Simulation summary

Calculations on Mn substituting for Fe (site 2 of 5) in Fe7CoB4 (Amm2) (1 in 21) with DFT-r2SCAN yield a ΔE_sub of 0.0 eV. Calculations on Cu substituting for Sn in 2H-SnS2 (P-3m1) (1 in 9) with PBEsol+DMFT yield a largest long-lived d-shell local moment in the paramagnetic state of 0.032 μ_B and a maximum short-time (τ = 0) d-shell moment of 0.408 μ_B. With DFT (LDA), we obtain for In substituting for Ge (site 3 of 10) in Ge10Si5C (Pm) (1 in 20) a DOS within ~0.4 eV of EF of 0.128 states/eV per atom. With DFT-PBEsol, we obtain for a (110) film of TiRu2Si (about 15 Å thick) a DOS within ~0.2 eV of EF of 0.310 states/eV per atom. With DSH, we obtain for a neutral missing Ti atom (site 1 of 2) in ordered Zr0.25Ti0.75O2 (No. 115) (cell size N_atoms = 48) (remark: doubtful) a calculated largest Eg near the Fermi energy of 1.450 eV. With DFT-PBEsol, we obtain for PtCoGa (No. 2) an atomic volume of 13 Å³ per atom. Calculations on Ta8Ni (No. 139) with DFT-PBEsol yield an atomic volume of 17 Å³ per atom. With DFT-HSE06, we obtain for the (100) surface of NaBeP (P4/nmm) (11.2 Å film) a surface energy γ of 0.6 J/m². With DFT-HSE06, we obtain for C incorporated on the As sublattice (site 2 of 3) in InAl5As6 (No. 115) (1/12 substitution) (remark: doubtful: the moment doesn't fit the electron count, so bands are partly filled on this k-mesh) a calculated largest Eg near the Fermi energy of 1.452 eV, a calculated HOMO-LUMO gap of 0.000 eV, a net μ_spin per cell of 0.750 μ_B and a highest spin moment of any atom of 0.181 μ_B. With DFT-r2SCAN, we obtain for neutral interstitial O in HfPtCuIn (No. 216) (cell size N_atoms = 32) a displacement d_max of the most displaced host atom of 0.516 angstrom. With DFT-r2SCAN, we obtain for a neutral Sb vacancy (site 5 of 5) in Ga4Al2AsSb5 (P1) (36-atom cell, from the pure elements) a defect formation enthalpy ΔHf of 3.3 eV. With r²SCAN+rVV10, we obtain for a sheet of CrSCl (Pmmn) (1 layer) a magnetic moment of 1.0 μB per atom. With DFT-r2SCAN, we obtain for Ga incorporated on the Al sublattice (next to 2 Ir and 6 Rh) in IrRh5Al6 (No. 12) (1/18 substitution) a cell parameter a of 4.218 angstrom, a unit-cell parameter b of 12.65 angstrom, a lattice parameter c of 5.963 angstrom, a mean dopant–neighbour distance over the 8 closest atoms of 2.587 angstrom and a ΔV/V (per-atom volumes) of 0.142 %. With HISS, we obtain for the (100) surface of Sn2GeSi (Ama2) (8.5 Å film, hydrogen-capped) (remark: doubtful: this k-mesh is coarse for a metal) an ionization energy of 5.0 eV. With DFT-r2SCAN, we obtain for the (110) surface plane of TiIrCoAl (No. 99) (t_film = 8.5 Å) a WF of 4.7 eV. With HSEsol, we obtain for the (110) surface of Fe3PtNi2 (P4/mmm) (3.6 Å film) a calculated bandgap of 0.0 eV. Calculations on Hg incorporated on the Au sublattice (next to 2 Au, 3 In and 4 Sb) in Au4In3Sb (No. 25) (doped with 12.5% mercury) with DFT-r2SCAN (remark: doubtful) yield a DOS within ~0.4 eV of EF of 0.362 states/eV per atom. With DFT (LDA), we obtain for Br substituting for Se (site 2 of 2) in Pb8S3Se4Te (P4/mmm) (1 in 8) a calculated HOMO-LUMO gap of 0.000 eV. Calculations on the (110) surface of RhAuCuZn (F-43m) (10.6 Å film) with DFT-r2SCAN yield an average nearest-neighbour interatomic distance of 2.580 angstrom, a separation of the film's two opposite outermost atomic planes of 8.745 angstrom and a minimum interatomic distance of 2.528 angstrom. Calculations on the (101) surface plane of RhCu2Al3 (No. 123) (t_film = 11.4 Å) with DFT-r2SCAN yield a WF of 4.4 eV. Calculations on a neutral In-on-Pd antisite (next to 4 In and 8 Pd) in HfPd6In (P4/mmm) (32-atom cell) with DFT-r2SCAN yield a DOS within ~0.4 eV of EF of 0.184 states/eV per atom. With DFT-PBEsol, we obtain for the (11-20) surface plane of KTlO2 (No. 166) (t_film = 5.2 Å) a calculated bandgap of 1.5 eV. With DFT-HSE06, we obtain for Cs incorporated on the Ba sublattice (site 1 of 3) in Ba5Ta4O15 (No. 164) (1/5 substitution) a calculated HOMO-LUMO gap of 0.000 eV, a net μ_spin per cell of 1 μ_B and a highest spin moment of any atom of 0.201 μ_B. With DFT-HSE06, we obtain for the (100) surface plane of ScZrTi2P2 (No. 107) (t_film = 5.5 Å) a DOS within ~0.2 eV of EF of 0.771 states/eV per atom.